defect complex of an oxygen vacancy and an added nitrogen atom near the a-Al₂O₃/a-InGaZnO₄ heterointerface, 0.7 Å deep in a-InGaZnO₄, measured from interface 2 by r2SCAN (remark: one site in one model; a lower structure may be missing; not checked against measurements) → binding energy (positive if bound) relative to a free N atom (Fermi level at mid-gap of amorphous InGaZnO4) 2.72 eV, binding energy (positive if bound) relative to a free N atom (Fermi level at the CBM of amorphous InGaZnO4) 3.96 eV